Calculated properties

DFT (PBEsol) predicts that Ba2Ca3Mg2 (space group Cmmm) has a weighted surface energy γ̄ (Wulff shape) of 0.40 J m-2, a dominant facet family's share of the equilibrium crystal shape (ECS) area of 42 %, an equilibrium morphology flatness of 1.712, an elongation of the equilibrium crystal shape of 1, an equilibrium morphology sphericity of 0.86 and a formation energy E_f of 5 nm NPs of 0.129 eV/atom.

hybrid DFT (HSE06) gives CuZn2InSe4 (space group I-42m) a cell volume per atom of 24.0 Å³ per atom.